First-principles data

transition-state theory on r²SCAN+rVV10 predicts that the etch step (*O)SiF3 + CHF3(g) → *OCHF2 + SiF4(g) (CHF3 breaking the last Si-O back bond; once the site has reacted with 2 HF) on α-cristobalite SiO$_{2}$(101) at a single-silanol coverage of 4.9 groups/nm² (1.63 nm² supercell) (remark: this method missed its lab check on barriers) has a log10 of the rate of crossing the barrier in s⁻¹ (from the gas at 1 Torr, per free site, 25 °C) of -35.4, a log10 of the rate of crossing the barrier in s⁻¹ (from the gas at 1 Torr, per free site, 250 °C) of -20.3, a log10 of the rate of crossing the barrier in s⁻¹ (from the gas at 1 Torr, per free site, 600 °C) of -12.1, a log10 of the rate constant of crossing the barrier in s⁻¹ (from the adsorbed state, 25 °C) of -30.7, a log10 of the rate constant of crossing the barrier in s⁻¹ (from the adsorbed state, 250 °C) of -13.3 and a log10 of the rate constant of crossing the barrier in s⁻¹ (from the adsorbed state, 600 °C) of -4.0. DFT-HSE06 predicts that $\mathrm{Pt_{Mg}}$ in periclase (MgO) has a distance from the Pt atom to its nearest neighbour, O (charge +2) of 2.03 Å, a displacement of the Pt atom from the lattice site (charge +2) of 0.00 Å, a distance from the Pt atom to its nearest neighbour, O (charge +1) of 2.06 Å, a displacement of the Pt atom from the lattice site (charge +1) of 0.00 Å, a distance from the Pt atom to its nearest neighbour, O (charge 0) of 2.22 Å and a displacement of the Pt atom from the lattice site (charge 0) of 0.00 Å. r²SCAN+rVV10//rev-vdW-DF2 predicts that the Si$_{2}$H$_{6}$* + Cl* -> SiH$_{3}$SiH$_{2}$* + HCl* step on the Si-terminated CoSi$_{2}$(111) slab (remark: not checked against measurements; an adsorbed state has a lower form, perhaps behind a barrier; a bond is so stretched that an adsorbate may be little more than its pieces) has a reaction energy (each species adsorbed separately) of -0.63 eV. rev-vdW-DF2 gives Si-terminated TaSi$_{2}$(10-12) with an adlayer of F atoms (1.53 nm² surface supercell) (remark: the surface itself rearranges; at best metastable in rev-vdW-DF2; lies above a mixture of thinner and denser layers in rev-vdW-DF2) a work function (13.8 per nm²) of 6.06 eV and a mean Bader charge per adsorbate (13.8 per nm²) of -0.84 e. RPBE//rev-vdW-DF2 gives the reaction Ru(CH3C(O)CHC(CH2)O)(acac)(CO)2* → Ru(acac)(CO)2* + CH3C(O)CHC(CH2)O* on Ru(10-15) (acac: acetylacetonate) (remark: this method puts whole depositions too far uphill) a reaction energy (each species adsorbed separately) of -1.52 eV. r²SCAN on HSE06 geometries gives a vacancy of Ga in beta-Ga2O3 (C2/m) (charge +1, spin 1, on the Ga site with 4 O at a mean 1.84 Å, about C1 symmetry, nucleus: Ga with 6 O at 1.91 to 2.17 Å, 4.48 Å from the atom with the most spin) (remark: a lower, rearranged state exists; the state is in doubt; the isotropic part lacks core polarization; in a test radical the isotropic part was over 25% off the all-electron value) an isotropic ⁶⁹Ga hyperfine coupling a of -12.8 MHz and an axial ⁶⁹Ga hyperfine coupling b (A∥ = a + 2b) of 0.59 MHz. HSE06 on r²SCAN geometries predicts that an O atom (bonded to 1 In and 3 Zn at 1.91 to 2.22 Å) in amorphous In-Zn-O with In:Zn = 1:3 (pristine structure from quench run 3) (remark: such values missed their lab check; a learned potential made the glass) has a quadrupole coupling C_Q of ¹⁷O of 1.37 MHz. r²SCAN+rVV10//rev-vdW-DF2 gives CH$_{3}$N(C)CH$_{2}$CH$_{2}$N(CH$_{2}$)CH$_{3}$(ads) → CH$_{3}$N(C)CH$_{2}$CH$_{2}$N(CH)CH$_{3}$(ads) + H(ads) on NiAl(110) with mixed Al/Ni termination (remark: not checked against measurements) a reaction energy (each species adsorbed separately) of 0.03 eV.